Calculated properties

[MACE-MPA-0 (machine-learned potential)] Ru3Cu2Al5 (P4/mmm): lowest optical phonon at the zone centre (negative if imaginary) = 71.93 cm⁻¹
[r²SCAN] Zr2TiPt3GeSi2 (Imm2), sheared by +1.5% between the [010] and [001] axes: lowest optical phonon at the zone centre (negative if imaginary) = 95.40 cm⁻¹, mean electronic relative permittivity = 15.82, long-wavelength refractive index (mean over directions) = 3.978
[PBEsol] In7AlP8 (R3m): lowest optical phonon at the zone centre (negative if imaginary) = 27.88 cm⁻¹
[PBEsol] TiTa2Ge2Si4 (C222): lowest optical phonon at the zone centre (negative if imaginary) = 94.73 cm⁻¹, electron-phonon coupling constant λ = 0.264, electrons' mean free path at 300 K = 16.39 nm
[GFN1-xTB (tight binding)] InGa5As6 (P31m): lowest optical phonon at the zone centre (negative if imaginary) = 40.59 cm⁻¹
[HSE06] CdHgZn2Te4 (Cm), under uniaxial strain of -1% in the [100] direction: lowest optical phonon at the zone centre (negative if imaginary) = 27.15 cm⁻¹
[PBEsol] V2MoO8 (Cmm2), under uniaxial strain of -2.25% in the [010] direction: lowest optical phonon at the zone centre (negative if imaginary) = -176.8 cm⁻¹
[r2SCAN+D3(BJ)] Sb4Se4BrCl3 (P3m1), under uniaxial strain of -1.2% in the [1-100] direction: lowest optical phonon at the zone centre (negative if imaginary) = 35.32 cm⁻¹
[r²SCAN] GaAl3AsSb3 (R3m): lowest optical phonon at the zone centre (negative if imaginary) = 43.53 cm⁻¹
[PBEsol] TaCrC (P3m1), -0.75% biaxial strain parallel to (11-20): lowest optical phonon at the zone centre (negative if imaginary) = 202.6 cm⁻¹
[PBEsol] PdZn5 (P-62m): lowest optical phonon at the zone centre (negative if imaginary) = 109.2 cm⁻¹, resistivity from phonons at 300 K (in the basal plane) = 7.170 μΩ cm, resistivity from phonons at 300 K (along c) = 5.406 μΩ cm, electron-phonon coupling constant λ = 0.334, electrons' mean free path at 300 K = 14.37 nm
[r²SCAN] α-Zn2V2O7 (C2/c), +3% biaxial strain in the (001) plane, other dimensions held: lowest optical phonon at the zone centre (negative if imaginary) = 81.35 cm⁻¹, mean electronic relative permittivity = 3.980, long-wavelength refractive index (mean over directions) = 1.995
[rVV10] AgH2N (P-421m): lowest optical phonon at the zone centre (negative if imaginary) = -189.3 cm⁻¹
[HSE06] Sr2Bi2O7 (Imma): lowest optical phonon at the zone centre (negative if imaginary) = 54.10 cm⁻¹
[HSE06] MgPd4Zn2Ga (P4/mmm): lowest optical phonon at the zone centre (negative if imaginary) = 92.91 cm⁻¹
[r2SCAN+rVV10] Zr2HfNbSe8 (C2/m), +2% biaxial strain in the (100) plane, other dimensions held: lowest optical phonon at the zone centre (negative if imaginary) = 58.19 cm⁻¹